DFT results

1. InAlPSb (Pmm2), +1.5% uniaxial strain parallel to [100]: HSE06@PBE calculated energy gap 0.95 eV
2. Fe3Co2Ni (P4/mmm), -3.6% biaxial strain in the (001) plane: AM05 calculated energy gap 0.00 eV